Relaxed structures from a DFT study of a neutral N atom on As's site in clean GaAs(001)-c(4×4)β

They can include metastable forms and reference structures, such as a clean host or a free molecule. Learned potentials proposed many of the starting structures, and made any amorphous part.

A slab (As61Ga48H12N), relaxed in r2SCAN+rVV10 with the first 28 atoms held:
122
Lattice="11.2954 0 0 0 11.2954 0 0 0 32.5" pbc="T T F"
H 3.413 0.589 6
H 9.061 0.589 6
H 5.058 2.235 6
H 10.706 2.235 6
H 0.589 3.413 6
H 6.237 3.413 6
H 3.413 6.237 6
H 9.061 6.237 6
H 5.058 7.882 6
H 10.706 7.882 6
H 0.589 9.061 6
H 6.237 9.061 6
As 4.236 1.412 6.994
As 9.883 1.412 6.994
As 1.412 4.236 6.994
As 7.06 4.236 6.994
As 4.236 7.06 6.994
As 9.883 7.06 6.994
As 1.412 9.883 6.994
As 7.06 9.883 6.994
Ga 0 0 8.406
Ga 5.648 0 8.406
Ga 2.824 2.824 8.406
Ga 8.472 2.824 8.406
Ga 0 5.648 8.406
Ga 5.648 5.648 8.406
Ga 2.824 8.472 8.406
Ga 8.472 8.472 8.406
As 1.423 1.373 9.816
As 7.07 1.373 9.82
As 4.197 4.246 9.821
As 9.845 4.247 9.814
As 1.423 7.02 9.82
As 7.071 7.021 9.813
As 4.197 9.895 9.814
As 9.845 9.894 9.822
Ga 5.609 2.785 11.203
Ga 11.256 2.786 11.193
Ga 5.611 8.434 11.189
Ga 11.259 8.433 11.203
Ga 2.749 5.573 11.27
Ga 8.397 5.574 11.256
Ga 2.75 11.22 11.259
Ga 8.396 11.222 11.269
As 4.188 1.36 12.622
As 9.839 1.374 12.621
As 4.199 7.019 12.617
As 9.833 7.01 12.619
As 1.338 4.166 12.666
As 6.997 4.177 12.661
As 1.353 9.817 12.666
As 6.988 9.811 12.663
Ga 11.239 11.256 14.047
Ga 2.771 2.754 14.051
Ga 8.43 2.777 14.055
Ga 5.595 5.612 14.054
Ga 11.221 5.596 14.057
Ga 2.794 8.413 14.055
Ga 8.421 8.404 14.053
Ga 5.579 11.238 14.057
As 7.007 1.358 15.441
As 4.18 4.187 15.439
As 1.365 7 15.441
As 9.827 9.834 15.441
As 1.359 1.352 15.476
As 9.821 4.189 15.495
As 7.012 7.006 15.49
As 4.182 9.827 15.495
Ga 5.583 2.765 16.84
Ga 2.759 5.577 16.849
Ga 11.258 8.43 16.836
Ga 8.424 11.253 16.845
Ga 11.241 2.763 16.898
Ga 8.412 5.601 16.925
Ga 5.607 8.418 16.916
Ga 2.758 11.235 16.907
As 9.831 1.322 18.297
As 4.17 1.388 18.282
As 6.979 4.139 18.286
As 1.386 4.167 18.289
As 4.142 6.981 18.279
As 9.886 7.035 18.282
As 1.319 9.828 18.303
As 7.032 9.884 18.29
Ga 5.598 0.003 19.688
Ga 8.408 2.734 19.69
Ga 5.51 5.512 19.671
Ga 0 5.601 19.688
Ga 2.737 8.406 19.69
Ga 8.523 8.521 19.663
Ga 2.738 2.735 19.753
Ga 11.238 11.24 19.771
As 7.023 7.022 20.819
As 9.912 4.107 21.016
As 4.106 9.913 21.016
As 1.34 1.339 21.196
As 6.989 1.384 21.185
As 4.123 4.124 21.221
As 1.384 6.988 21.185
As 9.867 9.868 21.284
Ga 8.442 5.609 22.138
Ga 5.61 8.443 22.137
Ga 11.216 2.768 22.626
Ga 2.767 11.214 22.627
Ga 8.493 0.134 22.671
Ga 5.43 2.595 22.669
Ga 2.594 5.429 22.67
Ga 0.135 8.493 22.67
As 6.936 4.537 23.689
As 4.537 6.936 23.687
As 9.64 6.943 23.761
As 6.943 9.64 23.762
As 4.077 1.245 24.223
As 9.774 1.558 24.218
As 1.244 4.077 24.224
As 1.558 9.773 24.219
N 6.203 6.204 24.448
As 7.493 7.492 25.05
As 8.656 3.526 25.263
As 10.582 5.229 25.265
As 3.526 8.654 25.263
As 5.228 10.582 25.265

A slab (As61Ga48H12N), relaxed in r2SCAN+rVV10 with the first 28 atoms held:
122
Lattice="11.2954 0 0 0 11.2954 0 0 0 32.5" pbc="T T F"
H 3.413 0.589 6
H 9.061 0.589 6
H 5.058 2.235 6
H 10.706 2.235 6
H 0.589 3.413 6
H 6.237 3.413 6
H 3.413 6.237 6
H 9.061 6.237 6
H 5.058 7.882 6
H 10.706 7.882 6
H 0.589 9.061 6
H 6.237 9.061 6
As 4.236 1.412 6.994
As 9.883 1.412 6.994
As 1.412 4.236 6.994
As 7.06 4.236 6.994
As 4.236 7.06 6.994
As 9.883 7.06 6.994
As 1.412 9.883 6.994
As 7.06 9.883 6.994
Ga 0 0 8.406
Ga 5.648 0 8.406
Ga 2.824 2.824 8.406
Ga 8.472 2.824 8.406
Ga 0 5.648 8.406
Ga 5.648 5.648 8.406
Ga 2.824 8.472 8.406
Ga 8.472 8.472 8.406
As 1.422 1.373 9.816
As 7.071 1.373 9.818
As 4.197 4.246 9.823
As 9.845 4.247 9.813
As 1.423 7.02 9.819
As 7.07 7.022 9.814
As 4.197 9.894 9.814
As 9.845 9.895 9.823
Ga 5.612 2.783 11.203
Ga 11.256 2.787 11.194
Ga 5.609 8.433 11.191
Ga 11.26 8.432 11.202
Ga 2.747 5.574 11.27
Ga 8.398 5.574 11.255
Ga 2.75 11.219 11.259
Ga 8.396 11.224 11.27
As 4.189 1.359 12.621
As 9.838 1.376 12.623
As 4.195 7.019 12.619
As 9.834 7.008 12.618
As 1.337 4.167 12.666
As 7.001 4.173 12.661
As 1.353 9.817 12.665
As 6.987 9.813 12.662
Ga 2.773 2.755 14.047
Ga 5.593 5.605 14.046
Ga 8.422 8.406 14.046
Ga 11.239 11.255 14.045
Ga 8.435 2.78 14.063
Ga 11.22 5.596 14.06
Ga 2.791 8.415 14.061
Ga 5.579 11.238 14.06
As 7.007 1.361 15.444
As 4.18 4.183 15.438
As 1.36 7.001 15.447
As 9.828 9.832 15.439
As 1.361 1.353 15.47
As 9.828 4.191 15.51
As 7.011 7.001 15.471
As 4.18 9.83 15.502
Ga 5.58 2.762 16.847
Ga 2.76 5.577 16.847
Ga 11.25 8.428 16.845
Ga 8.427 11.254 16.84
Ga 11.261 2.763 16.906
Ga 8.402 5.611 16.921
Ga 5.609 8.402 16.903
Ga 2.751 11.243 16.91
As 9.838 1.322 18.288
As 4.166 1.389 18.295
As 1.411 4.167 18.304
As 6.968 4.154 18.283
As 4.145 6.976 18.277
As 9.864 7.042 18.293
As 1.321 9.826 18.304
As 7.036 9.864 18.266
Ga 8.417 2.754 19.659
Ga 5.491 5.503 19.69
Ga 11.28 5.592 19.669
Ga 2.742 8.402 19.685
Ga 8.511 8.539 19.69
Ga 5.582 11.244 19.657
Ga 2.786 2.768 19.797
Ga 11.238 11.237 19.768
As 6.977 7.048 20.833
As 9.91 4.108 21.011
As 4.115 9.881 21.037
As 6.991 1.349 21.085
As 1.367 6.986 21.147
As 1.357 1.339 21.176
As 4.166 4.147 21.321
As 9.861 9.892 21.311
Ga 8.431 5.658 22.092
Ga 5.584 8.406 22.233
Ga 8.496 0.241 22.648
Ga 11.215 2.711 22.607
Ga 0.16 8.496 22.648
Ga 2.779 11.229 22.609
Ga 5.534 2.517 22.656
Ga 2.513 5.452 22.693
As 7.245 4.247 23.644
As 9.691 6.921 23.734
As 6.948 9.713 23.745
As 4.336 7 23.768
As 4.109 1.25 24.201
As 1.164 4.062 24.229
As 1.479 9.875 24.191
As 9.598 1.808 24.278
N 8.822 3.604 24.467
As 10.164 4.857 25.094
As 6.188 6.035 25.183
As 7.914 7.899 25.175
As 3.408 8.759 25.283
As 5.219 10.602 25.279

A slab (As61Ga48H12N), relaxed in r2SCAN+rVV10 with the first 28 atoms held:
122
Lattice="11.2954 0 0 0 11.2954 0 0 0 32.5" pbc="T T F"
H 3.413 0.589 6
H 9.061 0.589 6
H 5.058 2.235 6
H 10.706 2.235 6
H 0.589 3.413 6
H 6.237 3.413 6
H 3.413 6.237 6
H 9.061 6.237 6
H 5.058 7.882 6
H 10.706 7.882 6
H 0.589 9.061 6
H 6.237 9.061 6
As 4.236 1.412 6.994
As 9.883 1.412 6.994
As 1.412 4.236 6.994
As 7.06 4.236 6.994
As 4.236 7.06 6.994
As 9.883 7.06 6.994
As 1.412 9.883 6.994
As 7.06 9.883 6.994
Ga 0 0 8.406
Ga 5.648 0 8.406
Ga 2.824 2.824 8.406
Ga 8.472 2.824 8.406
Ga 0 5.648 8.406
Ga 5.648 5.648 8.406
Ga 2.824 8.472 8.406
Ga 8.472 8.472 8.406
As 1.423 1.373 9.816
As 7.071 1.374 9.819
As 4.198 4.246 9.822
As 9.844 4.247 9.814
As 1.423 7.021 9.819
As 7.071 7.02 9.814
As 4.196 9.895 9.814
As 9.846 9.894 9.822
Ga 5.613 2.787 11.204
Ga 11.256 2.787 11.192
Ga 5.609 8.434 11.189
Ga 11.26 8.433 11.204
Ga 2.747 5.574 11.267
Ga 8.394 5.57 11.259
Ga 2.751 11.22 11.261
Ga 8.397 11.222 11.267
As 4.193 1.361 12.62
As 9.839 1.374 12.62
As 4.194 7.021 12.616
As 9.833 7.008 12.616
As 1.337 4.167 12.662
As 6.998 4.173 12.673
As 1.353 9.819 12.669
As 6.988 9.811 12.659
Ga 2.776 2.759 14.043
Ga 8.419 8.402 14.045
Ga 11.239 11.259 14.048
Ga 8.436 2.769 14.065
Ga 5.585 5.613 14.054
Ga 11.219 5.595 14.055
Ga 2.794 8.415 14.061
Ga 5.584 11.24 14.055
As 4.17 4.19 15.445
As 1.359 7 15.442
As 9.825 9.83 15.434
As 7.013 1.347 15.452
As 1.367 1.359 15.468
As 9.83 4.186 15.502
As 7.005 7.01 15.479
As 4.187 9.834 15.496
Ga 5.584 2.766 16.834
Ga 11.249 8.428 16.834
Ga 11.272 2.772 16.904
Ga 2.744 5.581 16.861
Ga 8.394 5.595 16.908
Ga 5.614 8.426 16.915
Ga 2.761 11.246 16.902
Ga 8.428 11.23 16.858
As 9.861 1.312 18.271
As 4.172 1.399 18.283
As 6.971 4.139 18.28
As 1.39 4.182 18.336
As 4.141 6.994 18.267
As 9.856 7.032 18.262
As 1.325 9.828 18.285
As 7.038 9.865 18.322
Ga 8.428 2.712 19.639
Ga 5.592 0.01 19.689
Ga 5.487 5.518 19.659
Ga 11.225 5.607 19.691
Ga 2.739 8.419 19.679
Ga 8.511 8.469 19.702
Ga 2.794 2.764 19.791
Ga 11.264 11.242 19.757
As 6.998 6.964 20.874
As 9.85 4.1 21.021
As 4.113 9.917 21.019
As 7.019 1.396 21.141
As 1.34 7.007 21.133
As 1.372 1.351 21.178
As 4.174 4.175 21.287
As 9.883 9.856 21.257
Ga 8.258 5.434 22.241
Ga 5.567 8.396 22.154
Ga 2.865 0.021 22.625
Ga 8.485 0.098 22.607
Ga 11.208 2.753 22.57
Ga 2.518 5.48 22.64
Ga 0.184 8.541 22.649
Ga 5.758 2.844 22.699
N 7.115 4.416 23.504
As 9.657 6.882 23.657
As 4.318 6.987 23.668
As 6.957 9.619 23.709
As 9.706 1.571 24.124
As 4.282 1.358 24.174
As 1.183 4.082 24.187
As 1.554 9.916 24.193
As 6.237 5.685 24.792
As 8.383 3.515 24.864
As 7.828 7.707 25.09
As 10.432 5.119 25.178
As 5.295 10.627 25.238
As 3.489 8.772 25.251

A slab (As61Ga48H12N), relaxed in r2SCAN+rVV10 with the first 28 atoms held:
122
Lattice="11.2954 0 0 0 11.2954 0 0 0 32.5" pbc="T T F"
H 3.413 0.589 6
H 9.061 0.589 6
H 5.058 2.235 6
H 10.706 2.235 6
H 0.589 3.413 6
H 6.237 3.413 6
H 3.413 6.237 6
H 9.061 6.237 6
H 5.058 7.882 6
H 10.706 7.882 6
H 0.589 9.061 6
H 6.237 9.061 6
As 4.236 1.412 6.994
As 9.883 1.412 6.994
As 1.412 4.236 6.994
As 7.06 4.236 6.994
As 4.236 7.06 6.994
As 9.883 7.06 6.994
As 1.412 9.883 6.994
As 7.06 9.883 6.994
Ga 0 0 8.406
Ga 5.648 0 8.406
Ga 2.824 2.824 8.406
Ga 8.472 2.824 8.406
Ga 0 5.648 8.406
Ga 5.648 5.648 8.406
Ga 2.824 8.472 8.406
Ga 8.472 8.472 8.406
As 1.423 1.374 9.816
As 7.07 1.373 9.819
As 4.197 4.246 9.822
As 9.845 4.247 9.814
As 1.423 7.021 9.819
As 7.071 7.021 9.814
As 4.197 9.895 9.813
As 9.845 9.894 9.822
Ga 5.609 2.782 11.204
Ga 11.257 2.787 11.192
Ga 5.61 8.434 11.19
Ga 11.259 8.433 11.204
Ga 2.747 5.574 11.269
Ga 8.397 5.573 11.258
Ga 2.752 11.221 11.259
Ga 8.397 11.223 11.269
As 4.191 1.356 12.627
As 9.84 1.375 12.62
As 4.195 7.021 12.617
As 9.834 7.01 12.62
As 1.337 4.168 12.665
As 6.996 4.172 12.662
As 1.354 9.821 12.664
As 6.988 9.812 12.661
Ga 2.771 2.754 14.048
Ga 5.589 5.607 14.047
Ga 11.242 11.26 14.048
Ga 8.431 2.773 14.057
Ga 11.221 5.597 14.059
Ga 2.793 8.42 14.056
Ga 8.42 8.405 14.05
Ga 5.586 11.234 14.065
As 4.177 4.183 15.437
As 1.362 7.009 15.441
As 9.829 9.835 15.437
As 1.358 1.359 15.478
As 7.016 1.353 15.451
As 9.819 4.189 15.496
As 7.008 6.999 15.476
As 4.186 9.825 15.504
Ga 5.588 2.765 16.839
Ga 2.756 5.582 16.84
Ga 11.25 8.433 16.839
Ga 11.239 2.769 16.903
Ga 8.401 5.602 16.919
Ga 5.607 8.394 16.914
Ga 8.437 11.246 16.858
Ga 2.766 11.25 16.906
As 9.839 1.329 18.311
As 4.18 1.404 18.289
As 6.976 4.142 18.291
As 1.365 4.205 18.288
As 4.155 6.945 18.288
As 9.862 7.037 18.278
As 1.329 9.831 18.286
As 7.044 9.848 18.277
Ga 8.405 2.747 19.697
Ga 2.753 2.806 19.728
Ga 5.515 5.483 19.719
Ga 11.246 5.612 19.703
Ga 2.738 8.387 19.653
Ga 8.507 8.492 19.693
Ga 5.611 11.261 19.652
Ga 11.274 11.25 19.766
As 7.01 6.993 20.892
As 4.125 9.868 20.961
As 6.998 1.341 21.146
As 9.88 4.121 21.054
As 1.384 1.404 21.151
As 1.353 7.022 21.155
As 9.879 9.879 21.247
As 4.105 4.128 21.311
Ga 5.614 8.446 22.189
Ga 8.367 5.555 22.251
Ga 2.878 0.013 22.515
Ga 8.522 0.128 22.645
Ga 5.301 2.355 22.605
Ga 11.246 2.781 22.611
Ga 0.167 8.576 22.647
Ga 2.55 5.536 22.69
N 4.362 0.89 23.443
As 9.681 6.968 23.741
As 6.938 9.765 23.722
As 6.956 4.253 23.767
As 4.285 7.167 23.757
As 1.491 10.075 24.131
As 9.901 1.463 24.184
As 1.241 4.128 24.212
As 5.04 11.171 24.809
As 6.067 6.15 25.192
As 7.878 7.957 25.182
As 3.479 9.081 25.186
As 8.762 3.389 25.263
As 10.586 5.231 25.275

A slab (As61Ga48H12N), relaxed in r2SCAN+rVV10 with the first 28 atoms held:
122
Lattice="11.2954 0 0 0 11.2954 0 0 0 32.5" pbc="T T F"
H 3.413 0.589 6
H 9.061 0.589 6
H 5.058 2.235 6
H 10.706 2.235 6
H 0.589 3.413 6
H 6.237 3.413 6
H 3.413 6.237 6
H 9.061 6.237 6
H 5.058 7.882 6
H 10.706 7.882 6
H 0.589 9.061 6
H 6.237 9.061 6
As 4.236 1.412 6.994
As 9.883 1.412 6.994
As 1.412 4.236 6.994
As 7.06 4.236 6.994
As 4.236 7.06 6.994
As 9.883 7.06 6.994
As 1.412 9.883 6.994
As 7.06 9.883 6.994
Ga 0 0 8.406
Ga 5.648 0 8.406
Ga 2.824 2.824 8.406
Ga 8.472 2.824 8.406
Ga 0 5.648 8.406
Ga 5.648 5.648 8.406
Ga 2.824 8.472 8.406
Ga 8.472 8.472 8.406
As 1.422 1.373 9.819
As 7.071 1.373 9.816
As 4.197 4.247 9.819
As 9.845 4.247 9.814
As 1.423 7.021 9.816
As 7.07 7.021 9.823
As 4.196 9.895 9.814
As 9.844 9.894 9.819
Ga 5.612 2.786 11.197
Ga 11.255 2.788 11.196
Ga 5.605 8.439 11.199
Ga 11.258 8.431 11.197
Ga 2.749 5.576 11.263
Ga 8.402 5.569 11.265
Ga 2.751 11.219 11.263
Ga 8.395 11.221 11.263
As 4.194 1.364 12.618
As 9.835 1.37 12.618
As 4.184 7.021 12.622
As 9.845 7.008 12.622
As 1.343 4.173 12.662
As 6.999 4.162 12.666
As 1.348 9.813 12.662
As 6.986 9.824 12.666
Ga 2.778 2.761 14.04
Ga 5.594 5.61 14.038
Ga 8.419 8.403 14.038
Ga 11.235 11.252 14.04
Ga 8.426 2.753 14.068
Ga 11.243 5.603 14.068
Ga 2.77 8.41 14.068
Ga 5.586 11.26 14.068
As 1.362 1.355 15.45
As 4.184 4.192 15.433
As 9.821 9.828 15.434
As 7.009 1.356 15.498
As 9.83 4.183 15.472
As 1.361 7.003 15.499
As 7.01 7.003 15.46
As 4.176 9.837 15.472
Ga 5.583 2.81 16.874
Ga 11.253 2.764 16.87
Ga 2.804 5.578 16.883
Ga 8.414 5.591 16.881
Ga 5.596 8.42 16.872
Ga 11.207 8.434 16.874
Ga 2.757 11.248 16.879
Ga 8.428 11.202 16.883
As 9.837 1.33 18.264
As 4.176 1.389 18.264
As 1.385 4.174 18.271
As 6.991 4.216 18.314
As 4.219 6.994 18.307
As 9.794 7.02 18.307
As 1.327 9.835 18.271
As 7.017 9.792 18.314
Ga 8.423 2.755 19.64
Ga 11.253 5.591 19.64
Ga 2.757 8.421 19.64
Ga 5.587 11.256 19.64
Ga 2.79 2.788 19.715
Ga 11.22 11.224 19.715
Ga 5.751 5.753 19.796
Ga 8.259 8.258 19.796
N 7.005 7.006 20.815
As 9.804 4.207 20.998
As 4.206 9.805 20.998
As 1.358 1.358 21.105
As 7.006 1.358 21.079
As 1.358 7.005 21.079
As 4.211 4.213 21.171
As 9.798 9.799 21.171
Ga 8.188 5.822 21.913
Ga 5.822 8.19 21.912
Ga 11.213 2.799 22.518
Ga 2.797 11.212 22.519
Ga 8.531 0.132 22.553
Ga 5.48 2.584 22.552
Ga 2.583 5.479 22.553
Ga 0.132 8.532 22.552
As 7.023 4.391 23.537
As 4.39 7.024 23.536
As 9.62 6.988 23.535
As 6.987 9.62 23.537
As 4.13 1.237 24.096
As 9.881 1.48 24.096
As 1.236 4.13 24.097
As 1.479 9.881 24.097
As 8.736 3.452 25.05
As 10.559 5.277 25.051
As 6.091 6.092 25.084
As 7.92 7.92 25.083
As 3.451 8.735 25.05
As 5.275 10.56 25.05

A slab (As61Ga48H12N), relaxed in r2SCAN+rVV10 with the first 28 atoms held:
122
Lattice="11.2954 0 0 0 11.2954 0 0 0 32.5" pbc="T T F"
H 3.413 0.589 6
H 9.061 0.589 6
H 5.058 2.235 6
H 10.706 2.235 6
H 0.589 3.413 6
H 6.237 3.413 6
H 3.413 6.237 6
H 9.061 6.237 6
H 5.058 7.882 6
H 10.706 7.882 6
H 0.589 9.061 6
H 6.237 9.061 6
As 4.236 1.412 6.994
As 9.883 1.412 6.994
As 1.412 4.236 6.994
As 7.06 4.236 6.994
As 4.236 7.06 6.994
As 9.883 7.06 6.994
As 1.412 9.883 6.994
As 7.06 9.883 6.994
Ga 0 0 8.406
Ga 5.648 0 8.406
Ga 2.824 2.824 8.406
Ga 8.472 2.824 8.406
Ga 0 5.648 8.406
Ga 5.648 5.648 8.406
Ga 2.824 8.472 8.406
Ga 8.472 8.472 8.406
As 1.423 1.374 9.814
As 7.071 1.372 9.819
As 4.197 4.245 9.83
As 9.845 4.247 9.811
As 1.422 7.021 9.819
As 7.07 7.021 9.812
As 4.197 9.895 9.811
As 9.845 9.894 9.824
Ga 5.615 2.779 11.209
Ga 11.257 2.788 11.189
Ga 5.607 8.433 11.186
Ga 11.26 8.431 11.205
Ga 2.743 5.577 11.275
Ga 8.396 5.571 11.252
Ga 2.751 11.221 11.255
Ga 8.395 11.223 11.271
As 4.19 1.35 12.624
As 9.843 1.378 12.618
As 4.194 7.028 12.62
As 9.831 7.004 12.615
As 1.328 4.168 12.668
As 7.007 4.172 12.665
As 1.356 9.821 12.663
As 6.983 9.809 12.659
Ga 2.777 2.76 14.038
Ga 5.589 5.606 14.04
Ga 8.416 8.399 14.04
Ga 11.243 11.26 14.04
Ga 8.448 2.778 14.066
Ga 11.204 5.591 14.067
Ga 2.795 8.43 14.066
Ga 5.575 11.22 14.067
As 7.009 1.353 15.427
As 4.179 4.186 15.428
As 1.36 7.002 15.427
As 9.825 9.832 15.418
As 1.368 1.361 15.463
As 9.82 4.189 15.54
As 7.005 6.997 15.471
As 4.184 9.825 15.54
Ga 5.595 2.762 16.822
Ga 2.757 5.589 16.831
Ga 11.247 8.428 16.813
Ga 8.422 11.241 16.821
Ga 11.288 2.764 16.919
Ga 8.36 5.603 16.947
Ga 5.61 8.365 16.938
Ga 2.759 11.281 16.927
As 9.829 1.326 18.253
As 4.186 1.453 18.311
As 6.905 4.146 18.325
As 1.451 4.183 18.318
As 4.15 6.905 18.319
As 9.865 7.033 18.256
As 1.324 9.825 18.259
As 7.031 9.862 18.264
Ga 8.407 2.739 19.632
Ga 11.284 5.606 19.64
Ga 2.743 8.403 19.632
Ga 8.487 8.483 19.646
Ga 5.604 11.286 19.64
Ga 11.252 11.254 19.694
Ga 5.29 5.291 19.843
Ga 2.953 2.95 19.875
As 6.933 6.931 20.775
As 1.408 1.406 21.043
As 9.901 4.115 20.972
As 4.115 9.9 20.972
As 6.94 1.438 21.096
N 4.126 4.126 21.101
As 1.44 6.938 21.096
As 9.871 9.87 21.221
Ga 8.416 5.615 22.113
Ga 5.617 8.415 22.111
Ga 5.243 2.829 22.293
Ga 2.83 5.242 22.294
Ga 11.264 2.734 22.496
Ga 2.733 11.261 22.498
Ga 8.48 0.185 22.591
Ga 0.187 8.479 22.59
As 7.004 4.34 23.593
As 9.723 6.949 23.649
As 4.342 7.003 23.591
As 6.95 9.722 23.648
As 4.034 1.402 23.983
As 1.404 4.033 23.984
As 9.919 1.453 24.102
As 1.454 9.917 24.104
As 8.803 3.409 25.092
As 10.724 5.173 25.065
As 6.125 6.125 25.079
As 7.933 7.931 25.11
As 3.411 8.801 25.092
As 5.173 10.722 25.065

A slab (As61Ga48H12N), relaxed in r2SCAN+rVV10 with the first 28 atoms held:
122
Lattice="11.2954 0 0 0 11.2954 0 0 0 32.5" pbc="T T F"
H 3.413 0.589 6
H 9.061 0.589 6
H 5.058 2.235 6
H 10.706 2.235 6
H 0.589 3.413 6
H 6.237 3.413 6
H 3.413 6.237 6
H 9.061 6.237 6
H 5.058 7.882 6
H 10.706 7.882 6
H 0.589 9.061 6
H 6.237 9.061 6
As 4.236 1.412 6.994
As 9.883 1.412 6.994
As 1.412 4.236 6.994
As 7.06 4.236 6.994
As 4.236 7.06 6.994
As 9.883 7.06 6.994
As 1.412 9.883 6.994
As 7.06 9.883 6.994
Ga 0 0 8.406
Ga 5.648 0 8.406
Ga 2.824 2.824 8.406
Ga 8.472 2.824 8.406
Ga 0 5.648 8.406
Ga 5.648 5.648 8.406
Ga 2.824 8.472 8.406
Ga 8.472 8.472 8.406
As 1.424 1.372 9.815
As 7.071 1.374 9.817
As 4.197 4.246 9.818
As 9.844 4.247 9.822
As 1.422 7.021 9.817
As 7.071 7.021 9.813
As 4.197 9.895 9.817
As 9.846 9.894 9.818
Ga 5.612 2.786 11.199
Ga 11.262 2.782 11.198
Ga 5.611 8.432 11.192
Ga 11.257 8.431 11.199
Ga 2.747 5.572 11.263
Ga 8.392 5.578 11.266
Ga 2.749 11.222 11.264
Ga 8.398 11.224 11.263
As 4.193 1.365 12.62
As 9.843 1.364 12.622
As 4.192 7.014 12.613
As 9.832 7.02 12.624
As 1.348 4.165 12.666
As 6.987 4.175 12.668
As 1.347 9.814 12.664
As 6.993 9.815 12.657
Ga 8.438 2.776 14.046
Ga 11.221 5.592 14.047
Ga 2.79 8.41 14.049
Ga 5.586 11.24 14.049
Ga 2.79 2.764 14.058
Ga 5.571 5.604 14.06
Ga 8.425 8.425 14.061
Ga 11.232 11.239 14.058
As 7.019 1.357 15.434
As 1.36 6.994 15.435
As 1.366 1.351 15.452
As 4.174 4.19 15.49
As 9.826 4.187 15.483
As 7.004 7.008 15.458
As 4.186 9.826 15.475
As 9.823 9.839 15.491
Ga 5.63 2.762 16.858
Ga 11.26 2.757 16.874
Ga 2.716 5.587 16.89
Ga 8.396 5.609 16.885
Ga 5.606 8.411 16.888
Ga 11.254 8.387 16.858
Ga 2.765 11.24 16.875
Ga 8.418 11.29 16.89
As 4.186 1.386 18.251
As 9.847 1.394 18.326
As 1.322 4.164 18.333
As 7.04 4.151 18.305
As 4.154 6.983 18.268
As 9.859 6.97 18.298
As 1.33 9.825 18.258
As 7.028 9.857 18.275
Ga 5.528 5.511 19.649
Ga 2.72 8.397 19.649
Ga 8.503 8.48 19.649
Ga 5.611 11.294 19.649
Ga 2.774 2.75 19.709
Ga 11.258 11.24 19.709
Ga 8.623 2.958 19.793
Ga 11.051 5.39 19.793
N 9.822 4.189 20.873
As 7.082 6.929 20.851
As 4.097 9.914 21.003
As 1.292 1.424 21.092
As 7.073 1.422 21.06
As 1.294 6.937 21.06
As 4.161 4.13 21.206
As 9.88 9.85 21.207
Ga 8.637 5.373 21.947
Ga 10.971 3.04 22.139
Ga 5.618 8.394 22.113
Ga 2.713 0.001 22.576
Ga 8.509 0.136 22.554
Ga 5.516 2.538 22.574
Ga 2.579 5.501 22.554
Ga 0.178 8.496 22.574
As 7.166 4.24 23.564
As 9.77 6.845 23.563
As 4.327 7.04 23.642
As 6.971 9.684 23.644
As 9.972 1.588 23.861
As 1.127 4.038 23.862
As 4.128 1.261 24.143
As 1.454 9.882 24.144
As 6.18 6.025 24.988
As 7.987 7.831 24.989
As 8.83 3.344 25.15
As 10.667 5.182 25.15
As 3.414 8.768 25.18
As 5.242 10.597 25.18
